Calculated properties

1. tetragonal Co<sub>4</sub>Pt<sub>5</sub> (I4/mmm, No. 139), (301)-oriented surface: DFT-r2SCAN surface formation energy 1.8 J/m2
2. cubic Zr<sub>6</sub>Rh<sub>7</sub>Al<sub>16</sub> (Fm-3m, No. 225), (100)-oriented surface: DFT-r2SCAN surface formation energy 2.0 J/m2
3. rhombohedral Pb<sub>4</sub>P<sub>3</sub> (R-3m, No. 166), (0001)-oriented surface: r2SCAN+rVV10 surface formation energy 0.3 J/m2
4. orthorhombic Mg<sub>2</sub>HfIn<sub>3</sub> (Cmmm, No. 65), (110)-oriented surface: DFT-r2SCAN surface formation energy 0.9 J/m2
5. rhombohedral Sm<sub>2</sub>FeIr<sub>3</sub> (R-3m, No. 166), (11-23)-oriented surface: DFT-r2SCAN surface formation energy 1.9 J/m2
6. PrMnGe (P4/nmm), (001) surface: DFT-r2SCAN surface formation energy 0.9 J/m2
7. hexagonal YRh<sub>3</sub> (P6<sub>3</sub>/mmc, No. 194), (11-22)-oriented surface: r2SCAN+rVV10 surface formation energy 2.4 J/m2
8. triclinic In<sub>11</sub>Sb<sub>3</sub>O<sub>24</sub> (P1, No. 1), (-112)-oriented surface: DFT-r2SCAN surface formation energy 1.1 J/m2
9. Pb23HgO24 (Amm2), (010) surface: r2SCAN+rVV10 surface formation energy 0.8 J/m2
10. Nb2W3 (I4/mmm), (116) surface: DFT-r2SCAN surface formation energy 3.3 J/m2
11. monoclinic Sn<sub>5</sub>Se<sub>7</sub> (C2/m, No. 12), (20-1)-oriented surface: DFT-r2SCAN surface formation energy 0.1 J/m2
12. tetragonal Nb<sub>3</sub>Tc (P4/mmm, No. 123), (114)-oriented surface: DFT-r2SCAN surface formation energy 2.9 J/m2
13. Mg2GeSiN4 (Pc), (001) surface: DFT-r2SCAN surface formation energy 2.0 J/m2
14. monoclinic Sr<sub>3</sub>MgGe<sub>2</sub>O<sub>8</sub> (C2/c, No. 15), (310)-oriented surface: DFT-r2SCAN surface formation energy 1.0 J/m2
15. orthorhombic SrSnO3 (Pnma), (010) surface: DFT-PBEsol surface formation energy 1.2 J/m2
16. La4PdO8 (Cmmm), (112) surface: r2SCAN+U+rVV10 surface formation energy 1.0 J/m2